DFT-r2SCAN gives an In atom (bonded to 6 O; 3.69 Å from the defect) at an O vacancy holding one H (charge -1; as H on metal; the missing O was bonded to 2 In and 2 Zn; nearest metals Zn at 1.9 Å, Zn at 2.0 Å, In at 2.2 Å, In at 2.4 Å and Zn at 3.3 Å) in indium zinc oxide (amorphous, 1 In per 2 Zn) (remark: such values missed their lab check, which had only other elements; a learned potential made the glass; it may ionize in a larger cell; metals trap two of the electrons, and in HSE06 such forms are almost never as stable as charge +1) a quadrupole coupling C_Q of ¹¹⁵In of 252 MHz and a field-gradient asymmetry η of 0.55.
LAK on r²SCAN geometries predicts that an In atom (bonded to 5 O and 1 H; to 5 O without the defect; 2.24 Å from the defect) at an O vacancy holding one H (charge -1; as H on metal; the missing O was bonded to 3 In and 1 Zn; nearest metals Zn at 1.9 Å, In at 2.2 Å, In at 2.2 Å, In at 2.8 Å and Zn at 3.5 Å) in amorphous multicomponent oxide with In, Ga and Zn cations in a mole ratio of 2:1:1 (remark: such values missed their lab check, which had only other elements; a learned potential made the glass; it may ionize in a larger cell; metals trap two of the electrons, and in HSE06 such forms are almost never as stable as charge +1) has a quadrupole coupling C_Q of ¹¹⁵In of 224 MHz.
LAK on r²SCAN geometries predicts that an In atom (bonded to 5 O at 2.05 to 2.22 Å) in amorphous InGaZnO4 (cooled at 3 K/ps) (defect-free, quenched sample 7) (remark: such values missed their lab check, which had only other elements; a learned potential made the glass) has a quadrupole coupling C_Q of ¹¹⁵In of 103 MHz.
DFT-r2SCAN gives an In atom (bonded to 5 O; 3.86 Å from the defect) at interstitial H (charge +1; as a hydroxyl; nearest metals Zn at 2.3 Å, Ga at 2.4 Å, Ga at 2.7 Å, Zn at 2.8 Å and Zn at 3.2 Å) in amorphous In-Ga-Zn oxide (In:Ga:Zn = 1:1:4) (remark: such values missed their lab check, which had only other elements; a learned potential made the glass; includes a lasting rearrangement of the glass) a quadrupole coupling C_Q of ¹¹⁵In of 170 MHz and a field-gradient asymmetry η of 0.22.
LAK on r²SCAN geometries gives an In atom (bonded to 5 O; 2.53 Å from the defect) at interstitial H (charge +1; as a hydroxyl; nearest metals In at 2.5 Å, In at 2.6 Å, In at 2.9 Å, In at 3.1 Å and In at 3.3 Å) in In$_2$O$_3$ in the amorphous state (remark: such values missed their lab check, which had only other elements; a learned potential made the glass; the structure isn't a minimum in HSE06) a quadrupole coupling C_Q of ¹¹⁵In of 332 MHz.
DFT-r2SCAN gives an In atom (bonded to 6 O at 2.07 to 2.28 Å) in amorphous In-Ga-Zn oxide (In:Ga:Zn = 4:1:1) (defect-free, quenched sample 1) (remark: such values missed their lab check, which had only other elements; a learned potential made the glass) a quadrupole coupling C_Q of ¹¹⁵In of 120 MHz and a field-gradient asymmetry η of 0.81.
DFT-r2SCAN gives an In atom (bonded to 4 O; to 5 O without the defect; 2.23 Å from the defect) at an O vacancy (charge 0; the missing O was bonded to 2 In and 1 Ga; nearest metals Ga at 1.6 Å, In at 2.0 Å, In at 2.2 Å, Ga at 3.0 Å and In at 3.5 Å) in indium gallium oxide (amorphous, 3 In per 1 Ga) (remark: such values missed their lab check, which had only other elements; a learned potential made the glass) a quadrupole coupling C_Q of ¹¹⁵In of -218 MHz and a field-gradient asymmetry η of 0.53.
HSE06 on r²SCAN geometries predicts that an In atom (bonded to 5 O; 2.72 Å from the defect) at interstitial H (charge +1; as a hydroxyl; nearest metals Zn at 2.3 Å, In at 2.5 Å, Zn at 2.6 Å, In at 2.7 Å and Zn at 3.2 Å) in amorphous In-Ga-Zn oxide (In:Ga:Zn = 1:1:2) (remark: such values missed their lab check, which had only other elements; a learned potential made the glass) has a quadrupole coupling C_Q of ¹¹⁵In of 206 MHz.
HSE06 on r²SCAN geometries gives an In atom (bonded to 6 O; to 5 O without the defect; 2.80 Å from the defect) at interstitial H (charge -1; as a hydroxyl; nearest metals Zn at 2.7 Å, In at 2.7 Å, In at 2.8 Å, Zn at 2.8 Å and In at 3.0 Å) in amorphous In-Zn oxide (In:Zn = 1:1) (remark: such values missed their lab check, which had only other elements; a learned potential made the glass; it may ionize in a larger cell; metals trap two of the electrons, and in HSE06 such forms are almost never as stable as charge +1; includes a lasting rearrangement of the glass) a quadrupole coupling C_Q of ¹¹⁵In of 242 MHz.
LAK on r²SCAN geometries predicts that an In atom (bonded to 5 O; 2.97 Å from the defect) at an O vacancy (charge 0; the missing O was bonded to 1 In and 2 Ga; nearest metals Ga at 1.5 Å, In at 1.7 Å, Ga at 2.9 Å, In at 3.0 Å and Zn at 3.2 Å) in amorphous In-Ga-Zn oxide (In:Ga:Zn = 4:2:3) (remark: such values missed their lab check, which had only other elements; a learned potential made the glass) has a quadrupole coupling C_Q of ¹¹⁵In of -107 MHz.
HSE06 on r²SCAN geometries gives an In atom (bonded to 5 O and 1 H; to 6 O without the defect; 2.08 Å from the defect) at an O vacancy holding one H (charge +1; as H on metal; the missing O was bonded to 4 In; nearest metals In at 2.0 Å, In at 2.3 Å, In at 2.6 Å, In at 2.7 Å and Ga at 3.4 Å) in amorphous multicomponent oxide with In, Ga and Zn cations in a mole ratio of 10:1:1 (remark: such values missed their lab check, which had only other elements; a learned potential made the glass) a quadrupole coupling C_Q of ¹¹⁵In of -97 MHz.
HSE06 on r²SCAN geometries gives an In atom (bonded to 5 O at 2.09 to 2.25 Å) in amorphous multicomponent oxide with In, Ga and Zn cations in a mole ratio of 1:4:1 (sample 1, generated by quenching, no defect introduced) (remark: such values missed their lab check, which had only other elements; a learned potential made the glass; the sign means little, as η is near 1) a quadrupole coupling C_Q of ¹¹⁵In of -259 MHz.
HSE06 on r²SCAN geometries gives an In atom (bonded to 4 O; to 5 O without the defect; 3.55 Å from the defect) at interstitial H (charge -1; as a hydroxyl; nearest metals Zn at 2.4 Å, Zn at 2.5 Å, In at 2.7 Å, In at 2.7 Å and In at 3.5 Å) in indium zinc oxide (amorphous, 5 In per 1 Zn) (remark: such values missed their lab check, which had only other elements; a learned potential made the glass; it may ionize in a larger cell; metals trap two of the electrons, and in HSE06 such forms are almost never as stable as charge +1; includes a lasting rearrangement of the glass) a quadrupole coupling C_Q of ¹¹⁵In of -335 MHz.
DFT-r2SCAN predicts that an In atom (bonded to 6 O; 3.26 Å from the defect) at an O vacancy (charge +2; the missing O was bonded to 2 In and 1 Ga; nearest metals In at 2.1 Å, Ga at 2.5 Å, In at 2.6 Å, In at 3.2 Å and In at 3.3 Å) in amorphous In-Ga oxide (In:Ga = 1:1) (remark: such values missed their lab check, which had only other elements; a learned potential made the glass; includes a lasting rearrangement of the glass) has a quadrupole coupling C_Q of ¹¹⁵In of 206 MHz and a field-gradient asymmetry η of 0.77.
LAK on r²SCAN geometries predicts that an In atom (bonded to 6 O; 3.72 Å from the defect) at interstitial H (charge +1; as a hydroxyl; nearest metals Ga at 2.4 Å, In at 2.6 Å, In at 2.6 Å, Zn at 2.7 Å and In at 2.8 Å) in amorphous In-Ga-Zn oxide (In:Ga:Zn = 3:1:2) (remark: such values missed their lab check, which had only other elements; a learned potential made the glass) has a quadrupole coupling C_Q of ¹¹⁵In of 259 MHz.
DFT-r2SCAN predicts that an In atom (bonded to 5 O; 3.21 Å from the defect) at interstitial H (charge -1; as a hydroxyl; nearest metals In at 2.6 Å, In at 2.6 Å, In at 3.2 Å, Ga at 3.3 Å and Zn at 3.7 Å) in amorphous multicomponent oxide with In, Ga and Zn cations in a mole ratio of 3:1:1 (remark: such values missed their lab check, which had only other elements; a learned potential made the glass; metals trap two of the electrons, and in HSE06 such forms are almost never as stable as charge +1) has a quadrupole coupling C_Q of ¹¹⁵In of 331 MHz and a field-gradient asymmetry η of 0.20.